Simulation summary

We ran r2SCAN+rVV10 on the (100) surface plane of Sc2CoSi2 (No. 127) (15.2 Å film) and found that its workfunction is 3.56 eV.
When the (110) surface of Ni3Te2Se4 (C2/m) (10.8 Å film) is calculated with r2SCAN, the workfunction is 5.31 eV.
When the (001) surface plane of NdP5 (No. 11) (10.4 Å film) is calculated with PBEsol+SOC (remark: doubtful: the result may owe much to the strain of another method's geometry), the workfunction is 4.43 eV.
We ran PBEsol on the (100) surface plane of ZrWCoSi2 (No. 119) (7.5 Å film) and found that its workfunction is 4.62 eV.